We ran HSE06 on r²SCAN geometries on an O atom (bonded to 2 Ga and 1 Zn; 3.20 Å from the defect) at an O vacancy (charge 0; the missing O was bonded to 1 Ga and 2 Zn; nearest metals Zn at 1.8 Å, Zn at 2.4 Å, Ga at 3.5 Å, Zn at 3.6 Å and Zn at 3.6 Å) in amorphous-phase InGaZnO₄ (remark: such values missed their lab check; a learned potential made the glass; it may ionize in a larger cell; includes a lasting rearrangement of the glass) and found that its nuclear quadrupole coupling constant C_Q of ¹⁷O is 4.66 MHz.